First-principles data

According to DD-PBE0, an interstitial O2 molecule in amorphous In-Ga-Zn oxide (In:Ga:Zn = 2:1:3) (at a site beside a void where it rests at charge 0 as a triplet O2 molecule, with O bonded to In at 2.63 Å, and O bonded to no metal) (remark: a learned potential made the glass; not checked against measurements, and a related check on crystals missed; one site in one model) has a charge-state transition level (0/2−) under the CBM of 1.03 eV, a charge-state transition level (0/1−) under the CBM of 1.04 eV and a charge-state transition level (1−/2−) under the CBM of 1.02 eV. At the transition-state theory on rev-vdW-DF2//r²SCAN+rVV10 level, the reaction C4H7O2* + H* → nPrCOOH at a full inhibitor layer of butanoic acid (bound by nPrCOOH + OH* → C4H7O2* + H2O; 4.5 per nm²) on amorphous Al₂O₃ with 7.2 OH/nm² (1.11 nm² cell) (remark: r2SCAN+rVV10 missed its lab check on layers' densities and losses; one patch of a glass that a learned potential made; other bonds change too; the loss may only thin the layer; the slab has a lower form) shows a lg(r_net / s⁻¹) per site, competing pathways excluded, T = 150 °C of -7.5, a lg(r_net / s⁻¹) per site, competing pathways excluded, T = 250 °C of -2.3, a lg(r_net / s⁻¹) per site, competing pathways excluded, T = 350 °C of 1.2 and a lg(r_net / s⁻¹) per site, competing pathways excluded, T = 450 °C of 3.6. At the PBEsol level, a 5-atom Mo cluster on bare MgO(100) (unreacted with the surface) (remark: the same calculation in r2SCAN+rVV10 missed its lab check; the program warned about an electronic state; the flat form isn't level) shows an energy of the heaped or upright form less the flat-lying form of -0.92 eV. At the BEEF-vdW on rescaled rev-vdW-DF2 geometries level, a single Pt impurity on a subsurface Co site 1.9 Å deep in ferromagnetic Co(0001) (remark: the same calculation in rev-vdW-DF2 missed its lab check on pure metals) shows a reaction energy for substituting Pt for Co, consuming solid Pt and forming ferromagnetic solid Co of 0.07 eV and an energy of segregation from the corresponding site 4.0 Å deep to this site (negative if favorable) of 0.16 eV.